Relaxed structures from a DFT study of In on C's site in C (Fd-3m)

They can include metastable forms and reference structures, such as a clean host or a free molecule. Learned potentials proposed many of the starting structures, and made any amorphous part.

A periodic cell (C215In, charge -1), relaxed in HSE06:
216
Lattice="0 0 10.6793 0 -10.6793 0 10.6793 0 0" pbc="T T T"
C 4.21 -6.88 0.24
C 2.02 -4.689 0.24
C 0.439 -10.239 0.444
C 4.008 -10.24 0.442
C 7.575 -10.245 0.445
C 2.226 -8.466 0.446
C 5.83 -8.499 0.447
C 9.34 -8.46 0.444
C 0.433 -6.673 0.446
C 7.57 -6.678 0.442
C 5.796 -4.896 0.446
C 9.339 -4.892 0.442
C 0.4 -3.07 0.447
C 4.003 -3.103 0.446
C 7.569 -3.109 0.444
C 2.222 -1.33 0.442
C 5.79 -1.331 0.444
C 9.334 -1.325 0.445
C 3.115 -9.352 1.335
C 6.698 -9.368 1.331
C 10.211 -9.368 1.338
C 4.949 -7.619 1.303
C 8.455 -7.568 1.335
In 3.115 -5.785 1.335
C 6.682 -5.785 1.335
C 10.227 -5.785 1.335
C 1.28 -3.95 1.303
C 8.455 -4.002 1.335
C 3.115 -2.218 1.335
C 6.698 -2.201 1.338
C 10.211 -2.201 1.331
C 1.332 -0.445 1.335
C 4.898 -0.445 1.335
C 8.455 -0.445 1.335
C 1.28 -7.619 1.367
C 4.949 -3.95 1.367
C 2.222 -10.24 2.228
C 5.79 -10.239 2.225
C 9.334 -10.245 2.225
C 0.4 -8.499 2.223
C 4.003 -8.466 2.223
C 7.569 -8.46 2.225
C 5.796 -6.673 2.223
C 9.339 -6.678 2.228
C 0.433 -4.896 2.223
C 7.57 -4.892 2.228
C 2.226 -3.103 2.223
C 5.83 -3.07 2.223
C 9.34 -3.109 2.225
C 0.439 -1.331 2.225
C 4.008 -1.33 2.228
C 7.575 -1.324 2.225
C 2.02 -6.88 2.43
C 4.21 -4.689 2.43
C 1.326 -9.363 3.124
C 4.895 -9.347 3.115
C 8.452 -9.348 3.118
C 6.678 -7.565 3.115
C 10.216 -7.574 3.124
C 8.455 -5.785 3.118
C 6.693 -3.996 3.124
C 10.232 -4.005 3.115
C 1.335 -2.222 3.115
C 4.904 -2.207 3.124
C 8.457 -2.221 3.118
C 3.115 -0.445 3.118
C 6.679 -0.443 3.118
C 10.231 -0.447 3.118
C 3.083 -7.619 3.169
C 1.28 -5.817 3.169
C 4.949 -5.753 3.169
C 3.147 -3.95 3.169
C 0.44 -10.242 4.01
C 4.005 -10.239 4.01
C 7.564 -10.234 4.006
C 2.227 -8.499 4.05
C 5.784 -8.454 4.004
C 9.337 -8.46 4.01
C 0.4 -6.673 4.05
C 4.003 -6.673 4.016
C 7.569 -6.675 4.01
C 2.226 -4.896 4.016
C 5.83 -4.896 4.05
C 9.34 -4.894 4.01
C 0.446 -3.116 4.004
C 4.003 -3.07 4.05
C 7.572 -3.11 4.01
C 2.224 -1.331 4.01
C 5.79 -1.327 4.01
C 9.345 -1.336 4.006
C 3.111 -9.368 4.918
C 6.674 -9.344 4.894
C 10.232 -9.347 4.898
C 1.326 -7.574 4.913
C 4.895 -7.565 4.898
C 8.452 -7.568 4.899
C 3.115 -5.785 4.902
C 6.698 -5.781 4.918
C 10.211 -5.788 4.918
C 1.335 -4.005 4.898
C 4.904 -3.996 4.913
C 8.457 -4.002 4.899
C 3.118 -2.201 4.918
C 6.678 -2.222 4.898
C 10.235 -2.225 4.894
C 1.332 -0.447 4.899
C 4.898 -0.443 4.899
C 8.455 -0.445 4.896
C 2.225 -10.245 5.795
C 5.786 -10.234 5.784
C 9.343 -10.236 5.786
C 0.44 -8.46 5.792
C 4.005 -8.46 5.789
C 7.564 -8.456 5.784
C 2.222 -6.678 5.79
C 5.79 -6.675 5.789
C 9.334 -6.675 5.795
C 0.439 -4.894 5.789
C 4.008 -4.892 5.79
C 7.575 -4.895 5.795
C 2.224 -3.109 5.789
C 5.79 -3.11 5.792
C 9.345 -3.113 5.784
C 0.443 -1.336 5.784
C 4.005 -1.325 5.795
C 7.566 -1.334 5.786
C 1.332 -9.348 6.677
C 4.898 -9.348 6.672
C 8.455 -9.346 6.675
C 3.115 -7.568 6.674
C 6.679 -7.568 6.672
C 10.231 -7.568 6.677
C 1.332 -5.785 6.674
C 4.898 -5.785 6.674
C 8.455 -5.785 6.674
C 3.115 -4.002 6.674
C 6.679 -4.002 6.677
C 10.231 -4.002 6.672
C 1.332 -2.221 6.672
C 4.898 -2.221 6.677
C 8.455 -2.224 6.674
C 3.115 -0.445 6.675
C 6.676 -0.445 6.675
C 10.233 -0.445 6.675
C 0.443 -10.234 7.565
C 4.005 -10.245 7.554
C 7.566 -10.236 7.563
C 2.224 -8.46 7.56
C 5.79 -8.46 7.557
C 9.345 -8.456 7.565
C 0.439 -6.675 7.56
C 4.008 -6.678 7.559
C 7.575 -6.675 7.554
C 2.222 -4.892 7.559
C 5.79 -4.894 7.56
C 9.334 -4.895 7.554
C 0.44 -3.11 7.557
C 4.005 -3.109 7.56
C 7.564 -3.113 7.565
C 2.225 -1.325 7.554
C 5.786 -1.336 7.565
C 9.343 -1.334 7.563
C 3.118 -9.368 8.431
C 4.904 -7.574 8.436
C 3.115 -5.785 8.447
C 6.698 -5.788 8.431
C 10.211 -5.781 8.431
C 1.326 -3.996 8.436
C 3.111 -2.201 8.431
C 6.678 -9.347 8.451
C 10.235 -9.344 8.455
C 1.335 -7.565 8.451
C 8.457 -7.568 8.45
C 4.895 -4.005 8.451
C 8.452 -4.002 8.45
C 6.674 -2.225 8.455
C 10.232 -2.222 8.451
C 1.332 -0.443 8.45
C 4.898 -0.447 8.45
C 8.455 -0.445 8.453
C 2.224 -10.239 9.339
C 5.79 -10.242 9.339
C 9.345 -10.234 9.343
C 0.446 -8.454 9.345
C 4.003 -8.499 9.299
C 7.572 -8.46 9.339
C 2.226 -6.673 9.333
C 5.83 -6.673 9.299
C 9.34 -6.675 9.339
C 0.4 -4.896 9.299
C 4.003 -4.896 9.333
C 7.569 -4.894 9.339
C 2.227 -3.07 9.299
C 5.784 -3.116 9.345
C 9.337 -3.11 9.339
C 0.44 -1.327 9.339
C 4.005 -1.331 9.339
C 7.564 -1.336 9.343
C 4.904 -9.363 10.225
C 1.335 -9.347 10.234
C 8.457 -9.348 10.231
C 3.147 -7.619 10.18
C 6.693 -7.574 10.225
C 10.232 -7.565 10.234
C 1.28 -5.753 10.18
C 4.949 -5.817 10.18
C 8.455 -5.785 10.231
C 3.083 -3.95 10.18
C 6.678 -4.005 10.234
C 10.216 -3.996 10.225
C 1.326 -2.207 10.225
C 4.895 -2.222 10.234
C 8.452 -2.221 10.231
C 3.115 -0.445 10.231
C 6.679 -0.447 10.231
C 10.231 -0.443 10.231

A periodic cell (C215In, net moment 1 μB), relaxed in HSE06:
216
Lattice="0 0 10.6793 0 -10.6793 0 10.6793 0 0" pbc="T T T"
C 4.2 -6.87 0.215
C 2.004 -4.674 0.224
C 0.439 -10.24 0.445
C 4.008 -10.239 0.441
C 7.574 -10.244 0.444
C 2.224 -8.469 0.445
C 5.824 -8.494 0.44
C 9.338 -8.462 0.445
C 7.569 -6.677 0.441
C 5.799 -4.894 0.445
C 9.339 -4.893 0.444
C 0.406 -3.076 0.441
C 7.57 -3.108 0.445
C 2.224 -1.329 0.444
C 5.792 -1.329 0.445
C 9.338 -1.328 0.444
C 0.427 -6.682 0.452
C 4.012 -3.097 0.452
C 3.113 -9.352 1.333
C 6.694 -9.364 1.331
C 10.208 -9.37 1.338
C 4.942 -7.612 1.302
C 8.453 -7.568 1.335
C 6.682 -5.783 1.333
C 10.224 -5.787 1.337
C 1.295 -3.965 1.328
C 8.455 -4.001 1.336
C 3.117 -2.214 1.337
C 6.7 -2.199 1.338
C 10.217 -2.208 1.337
C 1.332 -0.445 1.336
C 4.898 -0.443 1.335
C 8.455 -0.446 1.336
C 1.27 -7.626 1.366
In 3.133 -5.802 1.353
C 4.956 -3.939 1.366
C 2.221 -10.239 2.228
C 5.789 -10.236 2.225
C 9.332 -10.246 2.226
C 0.394 -8.504 2.225
C 3.999 -8.463 2.22
C 7.566 -8.459 2.225
C 5.793 -6.669 2.22
C 9.336 -6.679 2.229
C 0.428 -4.902 2.232
C 7.569 -4.891 2.228
C 2.232 -3.097 2.232
C 5.834 -3.064 2.225
C 9.341 -3.11 2.228
C 0.44 -1.331 2.228
C 4.009 -1.326 2.229
C 7.576 -1.323 2.226
C 1.995 -6.87 2.421
C 4.2 -4.665 2.421
C 1.323 -9.363 3.123
C 4.893 -9.344 3.114
C 8.45 -9.348 3.118
C 6.675 -7.563 3.114
C 10.212 -7.575 3.126
C 8.453 -5.784 3.118
C 6.693 -3.992 3.123
C 10.229 -4.003 3.119
C 1.333 -2.22 3.119
C 4.905 -2.202 3.126
C 8.457 -2.22 3.119
C 3.114 -0.443 3.118
C 6.678 -0.44 3.118
C 10.229 -0.448 3.119
C 3.082 -7.612 3.162
C 1.27 -5.815 3.177
C 4.942 -5.752 3.162
C 3.145 -3.939 3.177
C 0.438 -10.242 4.011
C 4.004 -10.236 4.009
C 7.563 -10.233 4.006
C 2.22 -8.494 4.045
C 5.782 -8.452 4.002
C 9.333 -8.46 4.011
C 3.999 -6.669 4.014
C 7.566 -6.674 4.009
C 2.224 -4.894 4.019
C 5.824 -4.89 4.045
C 9.338 -4.894 4.012
C 0.445 -3.115 4.007
C 7.573 -3.108 4.011
C 2.224 -1.329 4.012
C 5.79 -1.324 4.011
C 9.345 -1.335 4.008
C 0.394 -6.675 4.054
C 4.005 -3.064 4.054
C 3.11 -9.364 4.915
C 6.673 -9.343 4.894
C 10.23 -9.348 4.898
C 1.323 -7.573 4.913
C 4.893 -7.563 4.895
C 8.45 -7.567 4.899
C 3.113 -5.783 4.903
C 6.694 -5.78 4.915
C 10.208 -5.788 4.921
C 1.333 -4.003 4.9
C 4.903 -3.992 4.913
C 8.456 -4.001 4.9
C 3.118 -2.199 4.921
C 6.678 -2.22 4.898
C 10.234 -2.225 4.896
C 1.331 -0.447 4.9
C 4.897 -0.44 4.899
C 8.454 -0.444 4.896
C 2.224 -10.244 5.794
C 5.786 -10.233 5.783
C 9.342 -10.236 5.786
C 0.438 -8.461 5.793
C 4.004 -8.459 5.786
C 7.563 -8.456 5.783
C 2.221 -6.677 5.79
C 5.789 -6.674 5.786
C 9.332 -6.675 5.796
C 0.439 -4.894 5.79
C 4.008 -4.891 5.79
C 7.574 -4.893 5.794
C 2.224 -3.108 5.79
C 5.791 -3.108 5.793
C 9.345 -3.113 5.786
C 0.443 -1.336 5.786
C 4.005 -1.323 5.796
C 7.566 -1.333 5.786
C 1.331 -9.349 6.677
C 4.897 -9.348 6.67
C 8.454 -9.346 6.674
C 3.114 -7.568 6.673
C 6.678 -7.567 6.67
C 10.229 -7.568 6.677
C 1.332 -5.785 6.675
C 4.898 -5.784 6.673
C 8.455 -5.785 6.676
C 3.115 -4.001 6.675
C 6.679 -4.001 6.677
C 10.231 -4.002 6.674
C 1.332 -2.222 6.674
C 4.899 -2.22 6.677
C 8.455 -2.223 6.675
C 3.116 -0.446 6.676
C 6.676 -0.444 6.674
C 10.233 -0.445 6.675
C 0.443 -10.235 7.565
C 4.005 -10.246 7.553
C 7.566 -10.236 7.563
C 2.224 -8.462 7.559
C 5.79 -8.46 7.554
C 9.345 -8.457 7.565
C 0.44 -6.677 7.561
C 4.009 -6.679 7.556
C 7.576 -6.675 7.553
C 2.224 -4.893 7.559
C 5.792 -4.894 7.559
C 9.338 -4.894 7.558
C 0.44 -3.11 7.558
C 4.007 -3.11 7.561
C 7.565 -3.113 7.565
C 2.224 -1.328 7.558
C 5.787 -1.335 7.565
C 9.343 -1.334 7.564
C 3.118 -9.37 8.428
C 6.678 -9.348 8.45
C 1.333 -7.568 8.449
C 4.905 -7.575 8.432
C 8.457 -7.568 8.45
C 3.117 -5.787 8.444
C 6.7 -5.788 8.428
C 10.217 -5.786 8.437
C 1.328 -3.998 8.439
C 4.898 -4.003 8.449
C 3.116 -2.208 8.437
C 4.899 -0.448 8.45
C 10.234 -9.346 8.454
C 8.454 -4.002 8.452
C 6.676 -2.225 8.454
C 10.232 -2.223 8.453
C 1.332 -0.445 8.452
C 8.455 -0.445 8.453
C 2.224 -10.24 9.338
C 5.791 -10.242 9.338
C 9.345 -10.235 9.343
C 0.445 -8.456 9.345
C 4.005 -8.504 9.294
C 7.573 -8.46 9.338
C 2.232 -6.682 9.327
C 5.834 -6.675 9.294
C 9.341 -6.677 9.34
C 0.406 -4.891 9.306
C 4.012 -4.902 9.327
C 7.57 -4.894 9.338
C 2.221 -3.076 9.306
C 5.786 -3.115 9.345
C 9.338 -3.11 9.34
C 0.44 -1.328 9.34
C 4.007 -1.331 9.34
C 7.565 -1.336 9.343
C 4.903 -9.363 10.222
C 1.333 -9.35 10.233
C 8.456 -9.349 10.231
C 3.145 -7.626 10.169
C 6.693 -7.573 10.222
C 10.229 -7.568 10.233
C 1.295 -5.778 10.195
C 4.956 -5.815 10.169
C 8.455 -5.785 10.231
C 3.108 -3.965 10.195
C 6.68 -4.003 10.233
C 10.218 -3.998 10.228
C 1.328 -2.209 10.228
C 4.898 -2.22 10.233
C 8.454 -2.222 10.232
C 3.115 -0.445 10.231
C 6.679 -0.447 10.231
C 10.231 -0.445 10.232

A periodic cell (C215In, charge +1, net moment 2 μB), relaxed in HSE06:
216
Lattice="0 0 10.6793 0 -10.6793 0 10.6793 0 0" pbc="T T T"
C 4.216 -6.886 0.234
C 1.995 -4.665 0.248
C 0.441 -10.237 0.444
C 4.01 -10.241 0.44
C 7.577 -10.247 0.444
C 2.234 -8.469 0.441
C 5.835 -8.505 0.44
C 9.342 -8.459 0.444
C 0.428 -6.671 0.448
C 7.571 -6.68 0.44
C 5.799 -4.904 0.441
C 9.336 -4.891 0.443
C 0.395 -3.065 0.442
C 4.002 -3.098 0.448
C 7.567 -3.111 0.444
C 2.221 -1.327 0.443
C 5.789 -1.332 0.444
C 9.334 -1.325 0.444
C 3.117 -9.354 1.333
C 6.701 -9.37 1.33
C 10.217 -9.361 1.335
C 1.292 -7.604 1.349
C 4.961 -7.63 1.299
C 8.455 -7.568 1.335
In 3.133 -5.802 1.317
C 6.684 -5.787 1.333
C 10.222 -5.783 1.337
C 4.934 -3.962 1.349
C 8.452 -4.001 1.336
C 1.277 -3.946 1.323
C 3.113 -2.212 1.337
C 6.691 -2.207 1.335
C 10.211 -2.201 1.336
C 1.331 -0.443 1.336
C 4.898 -0.445 1.335
C 8.455 -0.446 1.334
C 2.223 -10.238 2.227
C 5.791 -10.239 2.224
C 9.336 -10.241 2.227
C 0.405 -8.492 2.234
C 4.009 -8.469 2.216
C 7.569 -8.461 2.224
C 5.799 -6.679 2.216
C 9.336 -6.677 2.229
C 0.422 -4.892 2.228
C 7.568 -4.892 2.227
C 2.222 -3.092 2.228
C 5.822 -3.075 2.234
C 9.337 -3.108 2.227
C 0.438 -1.328 2.227
C 4.007 -1.327 2.229
C 7.572 -1.327 2.227
C 1.995 -6.872 2.455
C 4.202 -4.665 2.455
C 1.326 -9.36 3.123
C 4.897 -9.348 3.115
C 8.452 -9.348 3.118
C 6.678 -7.567 3.115
C 10.214 -7.571 3.126
C 8.452 -5.784 3.119
C 6.69 -3.996 3.123
C 10.226 -4 3.12
C 1.33 -2.216 3.12
C 4.901 -2.205 3.126
C 8.454 -2.22 3.119
C 3.114 -0.443 3.119
C 6.678 -0.443 3.118
C 10.229 -0.445 3.119
C 3.101 -7.604 3.158
C 1.277 -5.796 3.173
C 4.934 -5.771 3.158
C 3.127 -3.947 3.173
C 0.438 -10.241 4.012
C 4.006 -10.237 4.009
C 7.564 -10.234 4.006
C 2.216 -8.492 4.045
C 5.784 -8.454 4.003
C 9.335 -8.46 4.011
C 4.002 -6.671 4.022
C 7.567 -6.675 4.009
C 2.222 -4.892 4.028
C 5.822 -4.886 4.045
C 9.337 -4.893 4.012
C 0.442 -3.112 4.008
C 7.571 -3.108 4.012
C 2.223 -1.328 4.012
C 5.79 -1.325 4.011
C 9.343 -1.334 4.008
C 0.395 -6.678 4.054
C 4.008 -3.065 4.054
C 3.114 -9.361 4.912
C 6.675 -9.345 4.894
C 10.23 -9.346 4.899
C 1.324 -7.571 4.915
C 4.897 -7.566 4.898
C 8.451 -7.567 4.899
C 3.113 -5.783 4.907
C 6.691 -5.784 4.912
C 10.211 -5.784 4.919
C 1.33 -4 4.904
C 4.901 -3.994 4.915
C 8.454 -4.001 4.9
C 3.114 -2.201 4.919
C 6.677 -2.221 4.899
C 10.232 -2.223 4.897
C 1.331 -0.445 4.9
C 4.897 -0.442 4.899
C 8.454 -0.444 4.897
C 2.223 -10.241 5.793
C 5.787 -10.234 5.783
C 9.343 -10.235 5.787
C 0.438 -8.46 5.794
C 4.006 -8.459 5.788
C 7.564 -8.457 5.783
C 2.221 -6.677 5.793
C 5.789 -6.675 5.788
C 9.334 -6.675 5.795
C 0.438 -4.893 5.792
C 4.007 -4.891 5.793
C 7.572 -4.893 5.793
C 2.223 -3.108 5.792
C 5.79 -3.108 5.794
C 9.343 -3.112 5.786
C 0.442 -1.334 5.786
C 4.005 -1.325 5.795
C 7.566 -1.333 5.787
C 1.332 -9.348 6.677
C 4.899 -9.35 6.67
C 8.455 -9.346 6.674
C 3.115 -7.568 6.674
C 6.68 -7.569 6.67
C 10.23 -7.567 6.678
C 1.331 -5.784 6.677
C 4.898 -5.785 6.674
C 8.455 -5.785 6.674
C 3.114 -4.001 6.677
C 6.678 -4.002 6.677
C 10.229 -4.001 6.675
C 1.331 -2.22 6.675
C 4.897 -2.221 6.678
C 8.454 -2.223 6.675
C 3.115 -0.446 6.674
C 6.676 -0.445 6.674
C 10.233 -0.444 6.675
C 0.443 -10.234 7.565
C 4.006 -10.247 7.552
C 7.567 -10.236 7.563
C 2.226 -8.461 7.56
C 5.792 -8.462 7.554
C 9.346 -8.457 7.565
C 0.441 -6.675 7.562
C 4.01 -6.68 7.558
C 7.577 -6.676 7.552
C 2.223 -4.892 7.561
C 5.791 -4.896 7.56
C 9.336 -4.893 7.557
C 0.438 -3.108 7.558
C 4.006 -3.111 7.562
C 7.564 -3.113 7.565
C 2.223 -1.327 7.557
C 5.787 -1.336 7.565
C 9.343 -1.333 7.564
C 3.12 -9.37 8.429
C 6.679 -9.349 8.45
C 4.907 -7.577 8.432
C 8.459 -7.569 8.449
C 3.117 -5.787 8.445
C 6.7 -5.789 8.429
C 10.217 -5.784 8.438
C 1.326 -3.996 8.439
C 3.114 -2.207 8.438
C 4.899 -0.449 8.449
C 10.235 -9.345 8.454
C 1.335 -7.566 8.451
C 4.897 -4.005 8.451
C 8.452 -4.002 8.451
C 6.675 -2.226 8.454
C 10.23 -2.221 8.453
C 1.332 -0.443 8.451
C 8.455 -0.445 8.453
C 2.226 -10.239 9.338
C 5.792 -10.245 9.337
C 9.346 -10.234 9.342
C 0.447 -8.454 9.345
C 4.01 -8.505 9.294
C 7.576 -8.462 9.337
C 2.234 -6.679 9.33
C 5.835 -6.68 9.294
C 9.342 -6.675 9.34
C 0.405 -4.886 9.307
C 4.009 -4.904 9.33
C 7.569 -4.896 9.338
C 2.216 -3.075 9.307
C 5.784 -3.117 9.345
C 9.335 -3.108 9.339
C 0.438 -1.325 9.339
C 4.006 -1.332 9.34
C 7.564 -1.336 9.342
C 4.907 -9.367 10.222
C 1.335 -9.348 10.232
C 8.459 -9.35 10.23
C 3.151 -7.63 10.169
C 6.697 -7.577 10.222
C 10.231 -7.566 10.233
C 1.292 -5.771 10.195
C 4.96 -5.821 10.169
C 8.455 -5.785 10.231
C 3.101 -3.962 10.195
C 6.678 -4.005 10.232
C 10.214 -3.994 10.228
C 1.324 -2.205 10.228
C 4.897 -2.221 10.233
C 8.451 -2.221 10.232
C 3.115 -0.445 10.231
C 6.68 -0.449 10.23
C 10.23 -0.442 10.232

A periodic cell (C215In, net moment 1 μB), relaxed in HSE06:
216
Lattice="0 0 10.6793 0 -10.6793 0 10.6793 0 0" pbc="T T T"
C 4.234 -6.87 0.248
C 2.029 -4.665 0.248
C 0.441 -10.236 0.444
C 4.009 -10.239 0.441
C 7.576 -10.246 0.443
C 2.23 -8.463 0.449
C 5.836 -8.504 0.444
C 9.343 -8.459 0.444
C 0.436 -6.669 0.449
C 7.573 -6.679 0.44
C 5.802 -4.902 0.437
C 9.34 -4.891 0.441
C 0.396 -3.064 0.444
C 3.998 -3.097 0.437
C 7.568 -3.11 0.441
C 2.221 -1.326 0.44
C 5.789 -1.331 0.441
C 9.333 -1.323 0.443
C 3.117 -9.352 1.336
C 6.701 -9.37 1.331
C 10.215 -9.364 1.338
C 4.96 -7.626 1.303
C 8.456 -7.568 1.334
In 3.097 -5.803 1.316
C 6.685 -5.787 1.332
C 10.227 -5.783 1.336
C 4.934 -3.965 1.341
C 8.454 -4.002 1.333
C 1.273 -3.94 1.303
C 3.113 -2.214 1.332
C 6.692 -2.208 1.332
C 10.208 -2.199 1.331
C 1.332 -0.443 1.334
C 4.898 -0.445 1.333
C 8.454 -0.446 1.333
C 1.287 -7.612 1.367
C 2.222 -10.239 2.228
C 5.791 -10.24 2.224
C 9.335 -10.244 2.225
C 0.405 -8.494 2.229
C 4.005 -8.469 2.224
C 7.571 -8.462 2.224
C 5.802 -6.682 2.217
C 9.34 -6.678 2.228
C 0.431 -4.894 2.224
C 7.57 -4.894 2.225
C 2.218 -3.097 2.217
C 5.823 -3.076 2.228
C 9.339 -3.109 2.224
C 0.438 -1.329 2.224
C 4.006 -1.329 2.225
C 7.571 -1.328 2.225
C 4.226 -4.674 2.445
C 2.029 -6.87 2.454
C 1.326 -9.363 3.126
C 4.896 -9.35 3.115
C 8.453 -9.349 3.118
C 6.68 -7.568 3.115
C 10.216 -7.573 3.126
C 8.454 -5.785 3.117
C 6.691 -3.998 3.12
C 10.229 -4.003 3.115
C 1.331 -2.22 3.115
C 4.901 -2.209 3.12
C 8.455 -2.222 3.116
C 3.114 -0.445 3.117
C 6.678 -0.445 3.116
C 10.23 -0.447 3.118
C 3.084 -7.626 3.179
C 1.273 -5.815 3.179
C 4.934 -5.778 3.153
C 3.121 -3.965 3.154
C 0.439 -10.243 4.01
C 4.005 -10.24 4.01
C 7.564 -10.235 4.005
C 5.784 -8.456 4.004
C 9.336 -8.461 4.01
C 3.998 -6.682 4.021
C 7.568 -6.677 4.008
C 2.218 -4.902 4.021
C 5.823 -4.891 4.042
C 9.339 -4.894 4.01
C 0.443 -3.115 4.004
C 4.009 -3.076 4.042
C 7.571 -3.11 4.009
C 2.222 -1.331 4.008
C 5.79 -1.329 4.009
C 9.344 -1.336 4.005
C 2.225 -8.504 4.055
C 0.396 -6.675 4.055
C 3.112 -9.37 4.92
C 6.675 -9.346 4.894
C 10.231 -9.348 4.898
C 1.324 -7.575 4.916
C 4.896 -7.568 4.899
C 8.452 -7.569 4.899
C 3.113 -5.787 4.904
C 6.692 -5.786 4.911
C 10.208 -5.788 4.92
C 1.331 -4.003 4.899
C 4.901 -3.998 4.91
C 8.455 -4.002 4.897
C 3.113 -2.208 4.911
C 6.677 -2.223 4.896
C 10.233 -2.225 4.894
C 1.331 -0.448 4.899
C 4.897 -0.445 4.897
C 8.454 -0.446 4.895
C 2.224 -10.246 5.796
C 5.786 -10.235 5.783
C 9.343 -10.236 5.786
C 0.439 -8.46 5.795
C 4.005 -8.462 5.79
C 7.564 -8.457 5.783
C 2.221 -6.679 5.792
C 5.789 -6.677 5.787
C 9.333 -6.675 5.796
C 0.438 -4.894 5.79
C 4.006 -4.894 5.789
C 7.571 -4.894 5.791
C 2.222 -3.11 5.787
C 5.79 -3.11 5.79
C 9.344 -3.113 5.783
C 0.442 -1.335 5.783
C 4.005 -1.328 5.791
C 7.565 -1.334 5.785
C 1.332 -9.348 6.678
C 4.899 -9.349 6.672
C 8.455 -9.346 6.674
C 3.115 -7.568 6.676
C 6.68 -7.569 6.671
C 10.231 -7.567 6.678
C 1.332 -5.784 6.676
C 4.898 -5.785 6.673
C 8.454 -5.786 6.673
C 3.114 -4.002 6.673
C 6.678 -4.002 6.674
C 10.23 -4.001 6.672
C 1.331 -2.22 6.671
C 4.897 -2.222 6.674
C 8.454 -2.224 6.673
C 3.114 -0.446 6.673
C 6.676 -0.446 6.673
C 10.233 -0.445 6.674
C 0.444 -10.233 7.565
C 4.006 -10.244 7.554
C 7.566 -10.236 7.562
C 2.225 -8.459 7.562
C 5.791 -8.461 7.555
C 9.346 -8.456 7.565
C 0.441 -6.674 7.562
C 4.009 -6.678 7.559
C 7.576 -6.675 7.552
C 2.222 -4.891 7.559
C 5.791 -4.894 7.558
C 9.335 -4.894 7.554
C 0.439 -3.108 7.555
C 4.005 -3.109 7.558
C 7.564 -3.113 7.563
C 2.224 -1.323 7.552
C 5.786 -1.336 7.563
C 9.343 -1.333 7.562
C 3.119 -9.364 8.434
C 4.907 -7.573 8.435
C 8.459 -7.567 8.45
C 3.117 -5.783 8.446
C 6.701 -5.788 8.428
C 10.215 -5.78 8.434
C 1.327 -3.993 8.435
C 4.896 -4.003 8.448
C 8.453 -4.001 8.449
C 3.112 -2.199 8.428
C 1.332 -0.44 8.45
C 4.899 -0.447 8.449
C 6.679 -9.348 8.45
C 10.236 -9.343 8.455
C 1.336 -7.563 8.453
C 6.675 -2.225 8.452
C 10.231 -2.22 8.45
C 8.455 -0.445 8.452
C 2.225 -10.236 9.339
C 5.791 -10.243 9.337
C 9.346 -10.233 9.342
C 0.448 -8.452 9.346
C 4.01 -8.494 9.304
C 7.576 -8.46 9.338
C 2.23 -6.669 9.335
C 5.836 -6.675 9.294
C 9.343 -6.674 9.339
C 0.405 -4.89 9.304
C 4.005 -4.894 9.329
C 7.571 -4.894 9.336
C 2.225 -3.064 9.294
C 5.784 -3.115 9.342
C 9.336 -3.108 9.337
C 0.439 -1.324 9.338
C 4.005 -1.329 9.336
C 7.564 -1.335 9.341
C 4.907 -9.363 10.225
C 1.336 -9.345 10.235
C 8.459 -9.348 10.231
C 3.148 -7.612 10.186
C 6.697 -7.575 10.223
C 10.234 -7.563 10.235
C 1.288 -5.752 10.186
C 4.96 -5.815 10.172
C 8.456 -5.784 10.23
C 6.68 -4.003 10.23
C 10.216 -3.993 10.225
C 3.084 -3.94 10.172
C 1.324 -2.203 10.223
C 4.896 -2.22 10.23
C 8.452 -2.22 10.229
C 3.115 -0.443 10.23
C 6.68 -0.448 10.229
C 10.231 -0.44 10.231
